Computed values

compound, symmetry, system, method, remark, result
"initially bare α-Al2O3(1-102), after replacing 0.8 O per nm² by 2 F each", -, 1.22 nm² cell, RPBE//r2SCAN+rVV10, -, shift of the vacuum level from the unmodified surface (against the potential deep in the slab) 0.54 eV
amorphous In-Ga-Zn oxide (In:Ga:Zn = 2:1:3), -, "O atom (bonded to 2 In, 1 Ga and 1 Zn; 3.05 Å from the defect) at an O vacancy (charge +2; the missing O was bonded to 2 In and 1 Zn; nearest metals Zn at 2.4 Å, Zn at 2.6 Å, In at 2.7 Å, In at 3.0 Å and In at 3.1 Å)", r²SCAN, such values missed their lab check; a learned potential made the glass, quadrupole coupling C_Q of ¹⁷O 2.51 MHz; field-gradient asymmetry η 0.81
Ti5Si3, P63/mcm, "C trapped at a vacancy of Ti, the lowest of the inequivalent Ti sites, C next to 5 Ti, including the vacancy's formation, C taken from CH4 with release of H2, removed Ti referred to the pure element", r²SCAN, not checked against measurements; a site further from the vacancy may bind it more, solution energy (without zero-point energy) 3.70 eV; solution energy (with zero-point energy) 3.12 eV
amorphous InGaZnO4 with 6.9 OH per nm², -, "band of the O-H stretch of OH bonded to two Zn (one mode per cell) at the reacting site before the step O-H* + WF6 → O-WF5* + HF, 1.2 nm² cell", rev-vdW-DF2, "one small patch, and a learned potential made the glass", mean length of the stretching bonds 0.982 Å
"La-substituted cubic SrTiO3 (Pm-3m) ([La] = 1.0×10²¹ cm⁻³, 6.25% of Sr sites)", -, "neutral dopants in a periodic supercell, undoped r2SCAN lattice parameters, without SOC", r²SCAN, the same calculation in HSE06 missed its lab check; forms that distort the whole host were lower, optical effective mass (undoped host with as many electrons in rigid bands) 0.737 m_e; unscreened plasma energy (undoped host with as many electrons in rigid bands) 1.40 eV
As2Se3 glass, -, "reaction As-Se + NH3 → As-NH2 + H-Se of one molecule with one As-Se bond, a single typical 2.41 Å bond between the attacked As (bound to 3 Se) and the leaving Se (bound to 2 As, bond angle 94°)", r2SCAN+rVV10, this method missed its lab check on reaction energies; a learned potential made the glass, "reaction energy (from the free gas and the empty glass, negative if favourable) 1.22 eV"
reaction Ru(dmbd)(CO)3* → Ru(CH3C(CH2)C(CH2)CH2)(CO)3* + H* on Al-terminated RuAl(100) precovered with 22.3 Ru per nm², -, "1.61 nm² cell, dmbd: 2,3-dimethylbutadiene", rev-vdW-DF2, this method missed its lab check on clean surfaces' barriers; the search may have missed a lower arrangement of the layer, energy of the transition state relative to the gas-phase reactant -5.16 eV
substitutional P on the Cu site in amorphous Cu50Zr50, -, averaged over the different sites, PBEsol on r2SCAN geometries, not checked against measurements; a learned potential made the glass; only 1 site gave a value; sites were chosen for an easy hop of the host's atom, binding energy to a neighbouring Cu vacancy (positive if they attract) 0.06 eV; barrier to hop into a neighbouring Cu vacancy 0.33 eV
the product complex of the gas-phase abstraction Al(C2H5)3 + NH2 → Al(C2H4)(C2H5)2 + NH3, -, doublet, r2SCAN-D4//ωB97X-D3(BJ), not checked against measurements, enthalpy at 298 K relative to the separated reactants -164.6 kJ/mol
α-CaF2, -, "Ca vacancy defect, M_tot = 1 μ_B at q = -1, M_tot = 0 μ_B at q = -2", r²SCAN, such values missed their lab check, "effective phonon energy (charge -1, along the -1/-2 configuration coordinate) 33 meV; relaxation energy (charge -2, from the geometry of charge -1) 3.18 eV; Huang Rhys factor (charge -2, from the geometry of charge -1) 92; effective phonon energy (charge -2, along the -1/-2 configuration coordinate) 32 meV; emission width at 0 K (electron capture at charge -1) 0.96 eV"
ordered AlSb0.5As0.5, P-4m2, "Cl dopant on a Sb site, ordered alloy", HSE06, a further charge may be stable, highest stable charge 2 e; lowest stable charge 0.00 e
gas-phase protolysis TiCpCl3 + CH3OH → Ti(CH3O)Cl3 + CpH, -, -, r2SCAN-D4//ωB97X-D3(BJ), "the same calculation in ωB97M-V missed its lab check on activation energies; part of the path wasn't followed, so the barrier may be higher", "activation enthalpy at 298 K (from separated reactants, singlet path) 71.9 kJ/mol"
"SiO2(101) (α-cristobalite, 4.9 single silanols/nm²)", -, "band of the bend of OH bonded to Si (the 2nd highest in wavenumber of 3 such; one mode per cell) at the reacting site after the step O-H* + Si(nPr)(OMe)3 → O-Si(OMe)3* + C3H8, lateral cell size 1.6 nm²", r2SCAN+rVV10, the product may have lower forms, share of the named motion in the band 77 %
amorphous InGaZnO_x (In/Ga/Zn molar ratio 5/1/6), -, O atom (of those within 4 Å) whose 1s level changes most at an O vacancy (charge +2), LAK with a full core hole on r2SCAN geometries, such values missed their lab check; a learned potential made the glass; some sites aren't minima in HSE06; some sites include a lasting rearrangement of the glass, "shift of the centroid of the O K-edge absorption (relative to the same atom without the defect, mean over 28 sites) -0.12 eV; shift of the centroid of the O K-edge absorption (relative to the same atom without the defect, lowest of 28 sites) -0.66 eV; shift of the centroid of the O K-edge absorption (relative to the same atom without the defect, highest of 28 sites) 0.37 eV; scatter (1σ) of the shift of the centroid of the O K-edge absorption (over 28 sites) 0.25 eV; shift of the centroid of the O K-edge absorption (relative to the same atom without the defect, mean over the 3 sites where it's bonded to 2 In and 1 Zn) -0.18 eV; shift of the centroid of the O K-edge absorption (relative to the same atom without the defect, mean over the 3 sites where it's bonded to 4 In) -0.06 eV"
amorphous InGaZnO_x (In/Ga/Zn molar ratio 2/1/2), -, "Ga atom (bonded to 5 O; 2.74 Å from the defect) at two interstitial H from a split H2 (charge 0; as one H on metal and a hydroxyl; the metals nearest to either H are In at 1.9 Å, Zn at 2.4 Å, Zn at 2.4 Å, Zn at 2.5 Å and Zn at 2.5 Å)", r²SCAN, such values missed their lab check; a learned potential made the glass, quadrupole coupling C_Q of ⁷¹Ga 11.9 MHz; field-gradient asymmetry η 0.62
Al1 N1, -, "Mg dopant on an Al site neighboring an Y dopant on an Al site, charge +1, spin 1, about C1 symmetry, nucleus: Al with 4 N at 1.85 to 1.91 Å, 1.91 Å from the atom with the most spin", PBEsol on HSE06 geometries, -, quadrupole coupling eQVzz/h of ²⁷Al 5.55 MHz; net spin on the atom (in its Voronoi cell) 0.002 electrons
Mg1 O1, -, "Cd dopant on a Mg site, charge +1, spin 1/2, about D2h symmetry, nucleus: Mg with 6 O at 2.06 to 2.15 Å, 2.15 Å from the atom with the most spin, mean of 4 alike", r2SCAN on HSE06 geometries, -, quadrupole coupling eQVzz/h of ²⁵Mg 1.47 MHz; net spin on the atom (in its Voronoi cell) -0.003 electrons
"Ge(100)-(2×1), with one F on each dimer atom", -, "etch step (*Ge)2(*GeF)GeF + Cl(g) → (*Ge)2GeClF + *GeF• (Cl• breaking the Ge-Ge dimer bond), 1.28 nm² cell", r2SCAN+rVV10, -, length of the new Ge-Cl bond in the product 2.16 Å
MoO2Br2* dissociation to MoO2Br* + Br* on B/Mo(321) with 16.2 B atoms/nm², -, simulation cell of 1.11 nm² in the surface plane, r2SCAN+rVV10//rev-vdW-DF2, the same calculation in rev-vdW-DF2 missed its lab check on clean surfaces' barriers; the search may have missed a lower arrangement of the layer; the clean surface's value is doubtful, "energy of the transition state less that on the clean surface, both relative to the gas 3.72 eV"
(01-12) surface of α-AlF3 at its hexacoordinate site, -, "reaction Al(CH3CN)2* + 3 F* → Al vacancy + AlF3(CH3CN)2(g) at a top Al atom (originally bonded to 6 F), lateral cell area of 1.92 nm²", RPBE//r2SCAN+rVV10, not checked against measurements; a state may be metastable, desorption energy of the etch product 2.42 eV
layered hexagonal (held flat) AlN with Zn on 16.7% of the cation sites and Ti on 16.7% of the cation sites, -, "clamped to the wurtzite phase's (0001) plane at +1% biaxial strain, one quasi-random Al32Zn8Ti8N48 cell", r2SCAN+rVV10, -, volume per cation site 19.70 Å³; c/a ratio 1.394; mean in-plane stress (positive if tensile) -22.3 GPa
vapor-phase ligand metathesis of Hf(CH3)2Cl2 with Al(CH3)3 giving Hf(CH3)3Cl and Al(CH3)2Cl, -, -, CCSD(T)//ωB97X-D3(BJ), not checked against measurements, reaction enthalpy at 298 K 35.7 kJ/mol
CH2CHCH2 adsorbed on Ni-terminated δ-Ni2Si(100) (axes b < a < c) precovered with 13.4 Si per nm², -, 1.05 nm² cell, rev-vdW-DF2, -, net Bader charge on the adsorbate -1.75 e; work function change on adsorption -0.48 eV; highest harmonic wavenumber of the adsorbate 2975 cm-1
"amorphous Si2N2O with 1.7 NH2, 3.4 OH and 3.4 NH per nm²", -, "etch step (*N)(*O)2Si(NH2) + HF(g) → (*N)(*O)2SiF + NH3(g) (HF replacing NH2), at the Si that starts bonded to O at 1.63, O at 1.64, N at 1.71 and N at 1.72 Å, whose 1.71 Å bond breaks, 1.18 nm² cell", transition-state theory on HSE06-D3(BJ)//r2SCAN+rVV10, "r2SCAN+rVV10 missed its lab check on barriers; its edge-sharing tetrahedra may be unusually reactive; one patch of a glass that a learned potential made; one site of one small amorphous model; the surface is metastable, as it has a lower form", "log10 of the rate of crossing the barrier in s⁻¹ (from the gas at 1 Torr, per free site, 250 °C) 3.5; log10 of the rate of crossing the barrier in s⁻¹ (from the gas at 1 Torr, per free site, 600 °C) 3.0; log10 of the rate constant of crossing the barrier in s⁻¹ (from the adsorbed state, 25 °C) 0.4; log10 of the rate constant of crossing the barrier in s⁻¹ (from the adsorbed state, 250 °C) 5.8; log10 of the rate constant of crossing the barrier in s⁻¹ (from the adsorbed state, 600 °C) 8.7"